Calculations on tetragonal P42/nmc ZrO2 with Sc and Mo substituting 6.25% and 3.12% of the cations, respectively (stress-free, one quasi-random Zr29Sc2MoO64 cell) with r2SCAN+rVV10 yield a Q_Bader(Sc), mean of 2.14 e, a Q_Bader(Zr), mean of 2.70 e, a Q_Bader(Mo), mean of 2.81 e and a Q_Bader(O), mean of -1.33 e. With r2SCAN+rVV10, we obtain for HfO2 with the monoclinic P21/c structure, Sc acceptors on 6.25% of the cation sublattice, O-site vacancies (1.56%) providing charge compensation (clamped to the polar phase's (001) plane at -2% biaxial strain, in its own lowest orientation, one quasi-random Hf30Sc2O63 cell) a Q_Bader(Sc), mean of 2.10 e, a Q_Bader(Hf), mean of 2.71 e and a Q_Bader(O), mean of -1.36 e. Calculations on Sc,F-codoped polar orthorhombic ZrO2 (Pca2₁) with Sc on 6.25% of cation sites and F on 3.12% of anion sites (stress-free, one quasi-random Zr30Sc2O62F2 cell) with r2SCAN+rVV10 yield a Q_Bader(Sc), mean of 2.14 e, a Q_Bader(Zr), mean of 2.69 e, a Q_Bader(O), mean of -1.34 e and a Q_Bader(F), mean of -0.82 e. With r2SCAN+rVV10, we obtain for antipolar Pbca ZrO2 with a cation-site Sc fraction of 6.25% and O-site vacancy fractions of 1.56% compensating plus 1.56% uncompensated (stress-free, one quasi-random Zr30Sc2O62 cell) a Q_Bader(Sc), mean of 2.11 e, a Q_Bader(Zr), mean of 2.65 e and a Q_Bader(O), mean of -1.35 e. Calculations on polar o-ZrO2 with 6.25% of the cations replaced by Sc and 1.56% of the O sites left vacant as compensation (clamped to the polar phase's (001) plane at 0% biaxial strain, in its own lowest orientation, one quasi-random Zr30Sc2O63 cell) with r2SCAN+rVV10 yield a Q_Bader(Sc), mean of 2.12 e, a Q_Bader(Zr), mean of 2.69 e and a Q_Bader(O), mean of -1.35 e. With r2SCAN+rVV10, we obtain for HfO2 with the monoclinic P21/c structure, Sc acceptors on 6.25% of the cation sublattice, O-site vacancies (1.56%) providing charge compensation (stress-free, one quasi-random Hf30Sc2O63 cell) a Q_Bader(Sc), mean of 2.11 e, a Q_Bader(Hf), mean of 2.72 e and a Q_Bader(O), mean of -1.36 e. Calculations on antipolar orthorhombic (Pbca) HfO2 with Sc on 6.25% of the cation sites and Nb on 6.25% of the cation sites (stress-free, one quasi-random Hf28Sc2Nb2O64 cell) with r2SCAN+rVV10 yield a Q_Bader(Sc), mean of 2.14 e, a Q_Bader(Hf), mean of 2.73 e, a Q_Bader(Nb), mean of 2.89 e and a Q_Bader(O), mean of -1.35 e. Calculations on tetragonal (P42/nmc) ZrO2 with Sc on 18.8% of the cation sites and compensating vacancies on 4.69% of the O sites (stress-free, one quasi-random Zr26Sc6O61 cell) with r2SCAN+rVV10 yield a Q_Bader(Sc), mean of 2.13 e, a Q_Bader(Zr), mean of 2.69 e and a Q_Bader(O), mean of -1.36 e. With r2SCAN+rVV10, we obtain for layered hexagonal (held flat) GaN with Sc on 66.7% of the cation sites (stress-free, one quasi-random Sc32Ga16N48 cell) a Q_Bader(Sc), mean of 1.89 e, a Q_Bader(Ga), mean of 1.64 e and a Q_Bader(N), mean of -1.81 e. Calculations on rs-Al0.75Sc0.25N with 18.8% Hf and 6.25% charge-compensating vacancies on the cation sites (stress-free, one quasi-random Al24Sc12Hf9N48 cell) with r2SCAN+rVV10 yield a Q_Bader(Sc), mean of 1.89 e, a Q_Bader(Al), mean of 2.52 e, a Q_Bader(Hf), mean of 2.37 e and a Q_Bader(N), mean of -2.18 e. Calculations on HfO2 with the monoclinic P21/c structure, Sc acceptors on 12.5% of the cation sublattice, O-site vacancies (3.12%) providing charge compensation (clamped to the polar phase's (111) plane at +2% biaxial strain, in its own lowest orientation, one quasi-random Hf28Sc4O62 cell) with r2SCAN+rVV10 yield a Q_Bader(Sc), mean of 2.11 e, a Q_Bader(Hf), mean of 2.71 e and a Q_Bader(O), mean of -1.36 e. Calculations on baddeleyite-type (P21/c) Hf0.5Zr0.5O2 with Sc substituting 6.25% of the cations, dopant-compensating vacancies on 1.56% of the O sites and additional uncompensated vacancies on 1.56% of the O sites (stress-free, one quasi-random Hf15Zr15Sc2O62 cell) with r2SCAN+rVV10 yield a Q_Bader(Sc), mean of 2.09 e, a Q_Bader(Hf), mean of 2.64 e, a Q_Bader(Zr), mean of 2.68 e and a Q_Bader(O), mean of -1.35 e. With r2SCAN+rVV10, we obtain for Sc-doped polar orthorhombic (Pca2_1) HfO2 with Sc on 6.25% of cation sites, compensating vacancies on 1.56% and uncompensated vacancies on 3.12% of the O sites (stress-free, one quasi-random Hf30Sc2O61 cell) a Q_Bader(Sc), mean of 2.11 e, a Q_Bader(Hf), mean of 2.64 e and a Q_Bader(O), mean of -1.37 e. With r2SCAN+rVV10, we obtain for polar o-ZrO2 with 6.25% of the cations replaced by Sc and 1.56% of the O sites left vacant as compensation (stress-free, one quasi-random Zr30Sc2O63 cell) a Q_Bader(Sc), mean of 2.12 e, a Q_Bader(Zr), mean of 2.69 e and a Q_Bader(O), mean of -1.35 e. Calculations on baddeleyite-type (P21/c) ZrO2 with Sc substituting 6.25% of the cations, dopant-compensating vacancies on 1.56% of the O sites and additional uncompensated vacancies on 3.12% of the O sites (stress-free, one quasi-random Zr30Sc2O61 cell) with r2SCAN+rVV10 yield a Q_Bader(Sc), mean of 2.11 e, a Q_Bader(Zr), mean of 2.60 e and a Q_Bader(O), mean of -1.35 e. With r2SCAN+rVV10, we obtain for HfO2 with the monoclinic P21/c structure, Sc acceptors on 12.5% of the cation sublattice, O-site vacancies (3.12%) providing charge compensation (stress-free, one quasi-random Hf28Sc4O62 cell) a Q_Bader(Sc), mean of 2.11 e, a Q_Bader(Hf), mean of 2.71 e and a Q_Bader(O), mean of -1.36 e.